cyclo[CH(SiCl2)CHCHCHCH]* → Cp(ads) + SiCl2* on the Ni/Si-terminated (111) surface of NiSi | rev-vdW-DF2 (remark: the barrier may be too low, as DFT didn't follow the whole path) | Si-C bond length in the transition state (breaking bond): 2.60 Å | abs(ν_imag) at the TS, rigid slab: 21 cm⁻¹ | Q_ads^TS (Bader, net): -1.50 e | zero-point energy correction to the forward activation energy: 0.01 eV